First-principles data

SCAN gives cubic NbCu7 in No. 225 a magnetic moment of 0.25 μB/atom.

r²SCAN predicts that trigonal FePtF6 in No. 163 has a magnetic moment of 0.50 μB/atom.

HSE06 predicts that orthorhombic YLuFe2In4 in No. 38 has a magnetic moment of 0.58 μB/atom.

PBEsol predicts that Na4IrS4 in C2/m (remark: not the ground state) has a magnetic moment of 0.31 μB/atom.